- rhombohedral ordered Ge0.5Si0.5C [R3m]: GGA-PBEsol mass density 4.667 g/cm3, mean nearest-neighbor separation 1.904 angstrom, unit-cell edge length a 3.154 angstrom, unit cell dimension c 15.46 angstrom, average Ge-site bond length (4 nearest neighbors) 1.957 angstrom
- monoclinic Y3LuSi6N8O6 [Cm]: GGA-PBEsol mass density 4.872 g/cm3, mean nearest-neighbor separation 1.793 angstrom, unit-cell edge length a 10.69 angstrom, lattice constant b 10.71 angstrom, unit cell dimension c 4.871 angstrom, cell angle beta (conventional cell) 90.11 °
- rock-salt GaP [Fm-3m], at 1.5 GPa: r2SCAN+rVV10 mass density 5.114 g/cm3, mean nearest-neighbor separation 2.538 angstrom, shortest interatomic distance involving Ga 2.538 angstrom; vs measured: GaP (zinc blende, F-43m) at ambient pressure: density 4.138 g/cm³
- hexagonal WNbP2Br2 [P-6m2]: rev-vdW-DF2 mass density 7.130 g/cm3, mean nearest-neighbor separation 2.561 angstrom, unit-cell edge length a 3.270 angstrom, unit cell dimension c 12.53 angstrom, average Nb-site bond length (6 nearest neighbors) 2.660 angstrom
- KO3Br [R3m], +2.4% uniaxial strain along [1-100]: GGA-PBE mass density 2.959 g/cm3, mean nearest-neighbor separation 1.930 angstrom, distance from bromine to the closest atom in its first coordination shell 1.691 angstrom, largest Br–ligand distance in the first coordination shell 1.693 angstrom, strain averaged over the two transverse directions -0.708 %; vs measured: unstrained KO3Br (R3m): density 3.24 g/cm³
- hexagonal CsLaO2 [P63/mmc]: GGA-PBEsol mass density 6.151 g/cm3, mean nearest-neighbor separation 2.614 angstrom, unit-cell edge length a 3.736 angstrom, unit cell dimension c 13.57 angstrom, average La-site bond length (6 nearest neighbors) 2.451 angstrom
- hexagonal HfMoS4 [P-6m2]: PBE+D3(BJ) mass density 5.791 g/cm3, mean nearest-neighbor separation 2.478 angstrom, unit-cell edge length a 3.329 angstrom, unit cell dimension c 12.03 angstrom, average Hf-site bond length (6 nearest neighbors) 2.513 angstrom
- trigonal ordered In0.5Al0.5Sb [P3m1]: GGA-PBEsol mass density 5.030 g/cm3, mean nearest-neighbor separation 2.718 angstrom, unit-cell edge length a 4.480 angstrom, unit cell dimension c 21.95 angstrom, average In-site bond length (4 nearest neighbors) 2.788 angstrom
- monoclinic MgGaSe2I [P2/m]: GGA-PBEsol mass density 4.620 g/cm3, mean nearest-neighbor separation 2.615 angstrom, unit-cell edge length a 4.607 angstrom, lattice constant b 3.731 angstrom, unit cell dimension c 8.047 angstrom, cell angle beta (conventional cell) 100.0 °
- tetragonal SiPb [I-4m2]: GGA-PBEsol mass density 8.380 g/cm3, mean nearest-neighbor separation 2.853 angstrom, unit-cell edge length a 5.494 angstrom, unit cell dimension c 3.089 angstrom, average Pb-site bond length (6 nearest neighbors) 2.932 angstrom
- orthorhombic MoWO5 [Amm2]: GGA-PBEsol mass density 6.550 g/cm3, mean nearest-neighbor separation 1.892 angstrom, unit-cell edge length a 3.780 angstrom, lattice constant b 3.719 angstrom, unit cell dimension c 12.98 angstrom, average Mo-site bond length (5 nearest neighbors) 1.921 angstrom
- ZnSn3O4 [P4mm]: rev-vdW-DF2 mass density 5.699 g/cm3, mean nearest-neighbor separation 2.157 angstrom, unit-cell edge length a 3.869 angstrom, unit cell dimension c 9.451 angstrom, average Zn-site bond length (4 nearest neighbors) 2.007 angstrom
- orthorhombic Hg3Sb [Pmmm], at 4 GPa: GGA-PBEsol mass density 13.14 g/cm3, change in cell volume -6.433 %
- cubic CoAuCuIn [F-43m], -2.4% biaxial strain in the (110) plane: DFT-LDA mass density 13.28 g/cm3, mean nearest-neighbor separation 2.560 angstrom, distance from indium to the closest atom in its first coordination shell 2.557 angstrom, largest In–ligand distance in the first coordination shell 2.651 angstrom
- cubic ScRuCd2 [Fm-3m]: r²SCAN mass density 8.462 g/cm3, mean nearest-neighbor separation 2.870 angstrom, unit-cell edge length a 6.628 angstrom, average Cd-site bond length (8 nearest neighbors) 2.870 angstrom
- monoclinic Li2TaVO6 [C2/m]: DFT-LDA mass density 5.357 g/cm3, mean nearest-neighbor separation 1.898 angstrom, unit-cell edge length a 4.850 angstrom, lattice constant b 9.241 angstrom, unit cell dimension c 9.696 angstrom, cell angle beta (conventional cell) 102.8 °
- Pb2RuSnO6 [P4/mmm]: GGA-PBEsol mass density 9.447 g/cm3, mean nearest-neighbor separation 2.150 angstrom, unit-cell edge length a 3.967 angstrom, unit cell dimension c 8.154 angstrom, average Ru-site bond length (6 nearest neighbors) 1.988 angstrom
- hexagonal InVP2Br2 [P-6m2]: PBE+D3(BJ) mass density 4.697 g/cm3, mean nearest-neighbor separation 2.604 angstrom, unit-cell edge length a 3.670 angstrom, unit cell dimension c 11.75 angstrom, average Br-site bond length (3 nearest neighbors) 2.914 angstrom
- tetragonal TaW [I41/amd]: GGA-PBE mass density 17.76 g/cm3, mean nearest-neighbor separation 2.808 angstrom, unit-cell edge length a 6.483 angstrom, unit cell dimension c 6.490 angstrom
- orthorhombic ZrTaCo6Al4 [Pmm2]: GGA-PBE mass density 7.790 g/cm3, mean nearest-neighbor separation 2.543 angstrom, unit-cell edge length a 3.006 angstrom, lattice constant b 5.885 angstrom, unit cell dimension c 8.839 angstrom, average Zr-site bond length (14 nearest neighbors) 2.780 angstrom
- monoclinic In2B2AlP5 [Cm]: GGA-PBEsol mass density 4.023 g/cm3, mean nearest-neighbor separation 2.124 angstrom, unit-cell edge length a 12.41 angstrom, lattice constant b 3.620 angstrom, unit cell dimension c 9.078 angstrom, cell angle beta (conventional cell) 118.8 °
- AlBNP [P-6m2]: PBE+D3(BJ) mass density 2.447 g/cm3, mean nearest-neighbor separation 1.826 angstrom, unit-cell edge length a 3.163 angstrom, unit cell dimension c 6.483 angstrom, average P-site bond length (3 nearest neighbors) 1.826 angstrom
- tetragonal PbSrZrSnO6 [P4/mmm]: GGA-PBEsol mass density 7.211 g/cm3, mean nearest-neighbor separation 2.211 angstrom, unit-cell edge length a 4.113 angstrom, unit cell dimension c 16.36 angstrom, average Pb-site bond length (12 nearest neighbors) 2.924 angstrom
- hexagonal LiNi6In3Sb3 [P-6m2]: GGA-PBEsol mass density 8.596 g/cm3, mean nearest-neighbor separation 2.614 angstrom, unit-cell edge length a 5.344 angstrom, unit cell dimension c 8.348 angstrom, average Ni-site bond length (10 nearest neighbors) 2.655 angstrom
- trigonal NaSbCl2I2 [P3m1]: PBE+D3(BJ) mass density 4.232 g/cm3, mean nearest-neighbor separation 2.918 angstrom, unit-cell edge length a 4.671 angstrom, unit cell dimension c 9.746 angstrom, average Na-site bond length (6 nearest neighbors) 3.299 angstrom
- AgNiCu2Al4 [Pmmm]: GGA-PBE mass density 6.005 g/cm3, mean nearest-neighbor separation 2.585 angstrom, unit-cell edge length a 2.964 angstrom, lattice constant b 5.825 angstrom, unit cell dimension c 6.433 angstrom, average Ag-site bond length (14 nearest neighbors) 2.852 angstrom
- In2GaAlAs4 [P-4m2]: r²SCAN mass density 5.094 g/cm3, mean nearest-neighbor separation 2.515 angstrom, unit-cell edge length a 4.158 angstrom, unit cell dimension c 11.80 angstrom, average As-site bond length (4 nearest neighbors) 2.551 angstrom
- hexagonal LiBa6Sc [P-6m2]: GGA-PBE mass density 3.555 g/cm3, mean nearest-neighbor separation 4.073 angstrom, unit-cell edge length a 8.361 angstrom, unit cell dimension c 6.758 angstrom, average Li-site bond length (12 nearest neighbors) 4.151 angstrom
- hexagonal ordered NiSe0.5Te0.5 [P-6m2]: GGA-PBE mass density 7.879 g/cm3, mean nearest-neighbor separation 2.569 angstrom, unit-cell edge length a 3.880 angstrom, unit cell dimension c 5.236 angstrom, average Ni-site bond length (8 nearest neighbors) 2.601 angstrom
- trigonal MgCd2S3 [P3m1]: GGA-PBEsol mass density 3.977 g/cm3, mean nearest-neighbor separation 2.484 angstrom, unit-cell edge length a 4.086 angstrom, unit cell dimension c 9.974 angstrom, average Cd-site bond length (4 nearest neighbors) 2.519 angstrom
- rhombohedral NaBS2 [R3m]: GGA-PBE mass density 2.253 g/cm3, mean nearest-neighbor separation 2.059 angstrom, unit-cell edge length a 3.449 angstrom, unit cell dimension c 21.02 angstrom, average Na-site bond length (4 nearest neighbors) 2.632 angstrom
- Bi2Ru2O7 [Fd-3m], -1.5% biaxial strain in the (110) plane: r²SCAN mass density 9.082 g/cm3, mean nearest-neighbor separation 2.041 angstrom, distance from ruthenium to the closest atom in its first coordination shell 1.971 angstrom, largest Ru–ligand distance in the first coordination shell 2.001 angstrom, ε_⊥ (normal to the (110) plane) 1.164 %